DFT results

amorphous Ga-Zn-O with Ga:Zn = 2:1, O atom (neighbours Ga at 1.86 Å (which has 4 O), Ga at 1.87 Å (4 O), Zn at 1.98 Å (4 O); 2.4 Å from the defect) at an O vacancy (charge +2; the missing O was bonded to 2 Ga and 1 Zn; nearest metals Zn at 1.7 Å, Ga at 2.2 Å, Ga at 2.6 Å, Ga at 3.1 Å and Zn at 3.1 Å)
functional: r²SCAN
remark: not checked against measurements; a learned potential made the glass; includes a lasting rearrangement of the glass; without the cell's charged background, about 0.2 eV higher per unit of positive charge; with the core hole its sign may differ
initial-state O 1s binding-energy shift (relative to its element's mean in the defect-free film): 0.67 eV
initial-state O 1s binding-energy shift (relative to the same atom without the defect): 0.91 eV

amorphous In-Ga-Zn oxide (In:Ga:Zn = 3:2:1), O atom (bonded to 3 In and 1 Ga; 3.57 Å from the defect) at interstitial H (charge +1; as a hydroxyl; nearest metals Zn at 2.3 Å, Ga at 2.4 Å, In at 2.6 Å, Ga at 3.0 Å and In at 3.0 Å)
functional: r²SCAN
remark: not checked against measurements; a learned potential made the glass; without the cell's charged background, about 0.2 eV higher per unit of positive charge; with the core hole its sign may differ
initial-state O 1s binding-energy shift (relative to its element's mean in the defect-free film): -0.05 eV
initial-state O 1s binding-energy shift (relative to the same atom without the defect): -0.09 eV

amorphous Ga-Zn-O with Ga:Zn = 5:1, O atom (bonded to 2 Ga and 2 Zn; 3.90 Å from the defect) at an O vacancy (charge 0; the missing O was bonded to 3 Ga; nearest metals Ga at 1.3 Å, Ga at 1.4 Å, Ga at 3.0 Å, Ga at 3.2 Å and Ga at 3.5 Å)
functional: r²SCAN
remark: not checked against measurements; a learned potential made the glass; includes a lasting rearrangement of the glass; with the core hole its sign may differ
initial-state O 1s binding-energy shift (relative to its element's mean in the defect-free film): -0.52 eV
initial-state O 1s binding-energy shift (relative to the same atom without the defect): -0.06 eV

amorphous In-Ga-Zn oxide (In:Ga:Zn = 3:1:1), O atom (bonded to 2 In and 2 Zn; 3.07 Å from the defect) at interstitial H (charge -1; as a hydroxyl; nearest metals In at 2.3 Å, Zn at 2.3 Å, Zn at 2.6 Å, In at 2.7 Å and In at 2.8 Å)
functional: r²SCAN
remark: not checked against measurements; a learned potential made the glass; it may ionize in a larger cell; metals trap two of the electrons, and in HSE06 such forms are almost never as stable as charge +1; without the cell's charged background, about 0.2 eV higher per unit of positive charge; with the core hole its sign may differ
initial-state O 1s binding-energy shift (relative to its element's mean in the defect-free film): 0.24 eV
initial-state O 1s binding-energy shift (relative to the same atom without the defect): 0.44 eV